Computed values

Within MACE-MPA-0 (machine-learned potential), cubic scandium nitride (ScN) in F-43m, #216 (in the GaN lattice) is found to have an elastic stiffness c11 of 235.8 GPa, an elastic stiffness c12 of 327.1 GPa and an elastic stiffness c44 of 27.99 GPa. trigonal HfSi5C6 in P3m1, #156 was studied in PET-OMat-S (machine-learned potential), where its elastic stiffness c11 equals 365.9 GPa, its elastic stiffness c12 equals 125.4 GPa, its elastic stiffness c13 equals 60.64 GPa, its elastic stiffness c33 equals 464.6 GPa and its elastic stiffness c44 equals -1282 GPa. trigonal tin oxide (SnO2) in P3221, #154 was studied in PBEsol, where its elastic stiffness c11 equals 13.36 GPa, its elastic stiffness c12 equals 12.85 GPa, its elastic stiffness c13 equals 7.55 GPa, its elastic stiffness c33 equals 41.28 GPa and its elastic stiffness c44 equals 1.41 GPa. Within rev-vdW-DF2, hexagonal ScBN2 in P-6m2, #187 (remark: doubtful: the cell is unstable against strain in DFT) is found to have an elastic stiffness c11 of -297.0 GPa, an elastic stiffness c12 of 805.6 GPa, an elastic stiffness c13 of 44.50 GPa, an elastic stiffness c33 of 136.0 GPa and an elastic stiffness c44 of 57.72 GPa.